First-principles data

When CrRbF6 [R-3, no. 148] is calculated with r²SCAN+U, the magnetic moment per atom is 0.12 Bohr magnetons per atom.
When Al13Ru4 [C2/m, no. 12] is calculated with r2SCAN meta-GGA, the density of states at the Fermi level is 0.26 per eV per atom.